NiCuGa [Amm2] was studied in PBEsol, where its ΘD (elastic) equals 379.3 K. Within LDA, CoNiCuAl2 [P3m1] is found to have an atomic volume of 12.5 Å³ per atom. In2Bi2Se5 [P-3m1] (-1.5% biaxial strain in the (0001) plane) was studied in r²SCAN+D3(BJ), where its strain component in the direction normal to (0001) equals 2.151 %. Within r2SCAN, MgZnPbSnS4 [P2/m] (+2.4% uniaxial strain along [010]) is found to have an atomic volume of 21.3 Å³ per atom. Within r2SCAN, B6N2P2SbAs [P1] is found to have a calculated density of 4.079 g cm⁻³, an average nearest-neighbor distance of 1.657 Å, a cell length a of 5.327 Å, a b of 5.503 Å, a lattice parameter c of 5.590 Å and a B-site bond distance averaged over the first neighbor shell of 1.604 Å. Ag2Cu2InSn [I4mm] (on the lattice of Pd2Cu2InSn) was studied in PBEsol, where its D(E) averaged from about 0.2 eV below to about 0.2 eV above EF equals 0.286 states/eV per atom. Ba3SiSe3SO [Cm] was studied in PBEsol (remark: doubtful), where its electron effective mass equals 0.80 m_e. RbKCa2As2 [P4mm] was studied in r2SCAN, where its atomic volume equals 34.3 Å³ per atom. WV3Si3Ge [Pm] was studied in PBEsol, where its calculated density equals 7.549 g cm⁻³, its average nearest-neighbor distance equals 2.508 Å, its cell length a equals 4.715 Å, its b equals 2.996 Å, its lattice parameter c equals 7.685 Å and its β (conventional cell) equals 90.10 degrees. Within PBEsol, TiHfTaGe6 [P2] (at 3 GPa) (remark: without LO-TO splitting) is found to have a highest-frequency Γ mode without LO–TO splitting of 288 cm⁻¹. K2AuBr3Cl [Amm2] was studied in PBEsol, where its atomic volume equals 32.0 Å³ per atom. IrZn2Ge [P63/mmc] was studied in r²SCAN+rVV10 (remark: doubtful: it includes the strain energy of another functional's geometry), where its enthalpy of formation equals -0.28 eV per atom.